First-principles data

| Compound | Space group | Functional | Formation enthalpy [eV atom⁻¹] |
|---|---|---|---|
| sodium gold antimonide (NaAuSb) | Cmcm | DFT-r2SCAN | -0.39 |
| Br6 Te1 Tl2 | P4/mnc | r2SCAN+rVV10 | -0.68 |
| Na-La-Zn-Sn compound NaLaZn2Sn2 | P6_3/mmc | DFT-r2SCAN | -0.45 |
| Fe-Pd-Pt compound Fe6Pd6Pt | R-3 | DFT-PBE | -0.04 |
| Li-Nd-Cd compound Li2NdCd | Fm-3m | DFT-r2SCAN | -0.12 |
| rubidium vanadium telluride (RbVTe2) | R-3m | DFT-PBE | -0.55 |
| D03 YMg3 | Fm-3m | DFT-PBEsol | -0.09 |
| RbCuHfSe3 | Cmcm | DFT-PBE | -1.11 |
| Ca-Ni-Rh compound CaNiRh | P4_122 | DFT-r2SCAN | -0.34 |
| strontium phosphide (Sr3P4) | Fdd2 | r2SCAN+rVV10 | -1.16 |
| As2 Be2 O7 | Cm | r2SCAN+rVV10 | -1.80 |
| As1 Os1 Se1 | P2_13 | DFT-PBE | 0.02 |